First-principles data

| Crystal | Space group | Case | Method | Remark | Overall reaction energy per atom removed [eV] |
|---|---|---|---|---|---|
| HfF4(100) with an extra HfF4 formula unit | - | reaction Hf* + 4 F* + 3 Al(CH3)3(g) → HfF(CH3)3(g) + 3 AlF(CH3)2(g) at the added Hf atom (originally bonded to 6 F), 1.52 nm^2 surface supercell | HSE06-D3(BJ)//r2SCAN+rVV10 | r2SCAN+rVV10 missed its lab check on which materials etch | 2.43 |
| SrF2(s) | Fm-3m | etch reaction SrF2(s) + H(Me2amd)(g) → SrF(Me2amd)(g) + HF(g) (Me2amd = N,N'-dimethylacetamidinate) | r2SCAN+rVV10 | - | 5.03 |